First-principles data

sodium antimonide (NaSb) [#14], (100) plane strained biaxially by -2.4%, remaining dimensions unchanged by GGA-PBEsol => hole effective mass m_h* harmonically averaged over directions 0.798 m_0, E_strain 6.065 meV/atom, mean in-plane stress (negative in compression) -1.480 GPa
marcasite ferrous disulfide, -2% equibiaxial strain in (001) by GGA-PBE (remark: doubtful) => hole effective mass m_h* harmonically averaged over directions 0.868 m_0
magnesium indium gallium oxide (MgInGaO4) [#74] by DFT-LDA => hole effective mass m_h* harmonically averaged over directions 1.306 m_0
GeBi2Sb2S7 [P3m1] by GGA-PBEsol => hole effective mass m_h* harmonically averaged over directions 0.406 m_0
lanthanum bismuth aluminum oxide (LaBiAl2O6) [#155] by DFT-LDA => hole effective mass m_h* harmonically averaged over directions 1.647 m_0
ordered Ti0.5Hf0.5O2 [#65], (001) plane strained biaxially by +1.6%, remaining dimensions unchanged by GLLB-SC => hole effective mass m_h* harmonically averaged over directions 2.643 m_0
ordered Ga0.25Al0.75P0.5As0.5 [#6], uniaxial [001] strain of +0.8% by GLLB-SC => hole effective mass m_h* harmonically averaged over directions 0.305 m_0
CdPO3 [R3], +2.4% uniaxial strain along [0001], other dimensions held by GGA-PBE (remark: doubtful) => hole effective mass m_h* harmonically averaged over directions 5.834 m_0
BaMgF2I2 [#8] by GLLB-SC (remark: doubtful) => hole effective mass m_h* harmonically averaged over directions 1.048 m_0
MoO3, sheet by DFT-LDA => hole effective mass m_h* harmonically averaged over directions 1.141 m_0
Pb2F2ClBr [P4mm], -1.5% uniaxial strain along [100] by optB86b-vdW (remark: doubtful) => hole effective mass m_h* harmonically averaged over directions 1.402 m_0
SbFeO3 [#161] by GGA-PBE => hole effective mass m_h* harmonically averaged over directions 4.808 m_0, maximum atom-resolved spin moment 3.683 μ_B
ordered Cd0.8Zn0.2Se [#119], uniaxial [001] strain of -0.8% by r2SCAN meta-GGA => hole effective mass m_h* harmonically averaged over directions 0.247 m_0, E_strain 0.182 meV/atom, uniaxial stress σ (positive in tension) -0.230 GPa
calcium copper vanadium oxide (CaCuV4O12) [#2] by GGA-PBE (remark: doubtful) => hole effective mass m_h* harmonically averaged over directions 3.914 m_0
indium gallium aluminum nitride (InGa4AlN6) [#156] by GGA-PBE => hole effective mass m_h* harmonically averaged over directions 0.556 m_0
yttrium scandium aluminum nitride (YSc2Al3N6) [#8] by GGA-PBEsol => hole effective mass m_h* harmonically averaged over directions 0.539 m_0
ordered Cd0.125Mg0.875S0.75Te0.25 [#156] by GGA-PBEsol => hole effective mass m_h* harmonically averaged over directions 0.454 m_0
lead titanium tin oxide (Pb2TiSnO6) [#87] by DFT-LDA (remark: doubtful) => hole effective mass m_h* harmonically averaged over directions 0.598 m_0
magnesium germanium nitride (MgGeN2) [#156] by DFT-LDA (remark: doubtful) => hole effective mass m_h* harmonically averaged over directions 0.507 m_0
In2SiGeO7 [#8], uniaxial [001] strain of -1.6% by GGA-PBEsol (remark: doubtful) => hole effective mass m_h* harmonically averaged over directions 1.654 m_0
ordered YSc0.5Ga0.5N2 [#160] by DFT-LDA => hole effective mass m_h* harmonically averaged over directions 0.593 m_0
Ge2Bi2Te5 [Cm], -1% biaxial strain in the (100) plane by GGA-PBE (remark: doubtful: the gap is so narrow that the bands may be inverted) => hole effective mass m_h* harmonically averaged over directions 0.253 m_0
ordered Sn0.2Si0.1Ge0.7C [#5], +1.5% shear, axes [100] and [001] by r2SCAN meta-GGA => hole effective mass m_h* harmonically averaged over directions 0.358 m_0
magnesium yttrium niobium oxide (Mg4YNbO8) [#82] by DFT-LDA => hole effective mass m_h* harmonically averaged over directions 3.711 m_0